Simulation summary

1. Al25.9B8.5Zr6.1O51.2N8.3 glass: r²SCAN (remark: a learned potential made the glass) zero-frequency dielectric constant 9.477
2. silicon phosphorus zirconium oxide glass (Si0.67P0.2Zr0.13O2.1): r2SCAN+rVV10 (remark: a learned potential made the glass) optical dielectric constant 2.42, zero-frequency dielectric constant 5.03
3. Si4N2O5 glass, Fe on the Si site, average over sites: HSE06 (remark: this method failed its lab check in oxides; a learned potential made the glass; HSE06 spreads holes too much in silica; the carrier often lies away from the defect) ε(1+/0) − Ev 0.19 eV, Ec − ε(1+/0) 5.27 eV
4. Si29.4B10.3O31.9N28.3 glass: r2SCAN+rVV10 (remark: a learned potential made the glass) mass density 2.486 g/cm^3, elastic modulus 131.509 GPa, ⟨CN_cation⟩ 3.720, bond length (mean) 1.632 Å, energy of formation -1.887 eV per atom
5. hafnium yttrium niobium oxide glass (Hf0.6Y0.34Nb0.06O1.86): r2SCAN+rVV10 (remark: a learned potential made the glass) isochoric specific heat capacity from harmonic phonons at 500 K 0.372 kJ/(kg K), isochoric specific heat capacity from harmonic phonons at 600 K 0.383 kJ/(kg K)
6. tin magnesium zirconium zinc oxide glass (Sn0.42Mg0.3Zr0.2Zn0.08O1.62): r2SCAN+rVV10 (remark: a learned potential made the glass; this method failed its lab check; its conductivities tend to be low) Allen-Feldman thermal conductivity at 100 K 0.436 W m-1 K-1, Allen-Feldman thermal conductivity at 150 K 0.612 W m-1 K-1, Allen-Feldman thermal conductivity at 200 K 0.738 W m-1 K-1, Allen-Feldman thermal conductivity at 250 K 0.825 W m-1 K-1, Allen-Feldman thermal conductivity at 400 K 0.961 W m-1 K-1, Allen-Feldman thermal conductivity at 500 K 1.00 W m-1 K-1
7. silicon boron calcium oxide glass (Si0.71B0.21Ca0.08O1.815): r2SCAN+rVV10 (remark: a learned potential made the glass; the cells have voids) average Born effective charge of B 2.16 e, average Born effective charge of Ca 2.29 e, average Born effective charge of O -1.61 e, average Born effective charge of Si 3.21 e
8. zinc tin germanium oxide glass (Zn0.39Sn0.33Ge0.28O1.61): r2SCAN with HSE06's shift (remark: a learned potential made the glass) n at 633 nm 1.958